bare TiN(100) versus amorphous HfO2 with 6.7 OH per nm², initial uptake of MoO2Cl2 after the inhibitor pyridine (100 Pa; a full layer wherever it stays), precursor at 10 Pa by transition-state theory on optB88-vdW//r²SCAN+rVV10 (no better than guessing on published processes) (remark: r2SCAN+rVV10 missed its lab check on sticking probabilities; first steps on ideal surfaces, not a film's selectivity; one patch of a glass that a learned potential made; the limits are for a further step that takes 1 s or no time; this approach missed its lab check on selectivity; uptake on TiN(100) is rough) => lower limit of log10(uptake rate on TiN(100) / uptake rate on HfO2) at 250 °C -4.6, lower limit of log10(uptake rate on TiN(100) / uptake rate on HfO2) at 400 °C -7.6, lower limit of log10(uptake rate on TiN(100) / uptake rate on HfO2) at 550 °C -9.4, log10 of the TiN(100)/HfO2 uptake rate ratio, upper limit, at 250 °C -2.5, log10 of the TiN(100)/HfO2 uptake rate ratio, upper limit, at 400 °C -3.0, log10 of the TiN(100)/HfO2 uptake rate ratio, upper limit, at 550 °C -3.1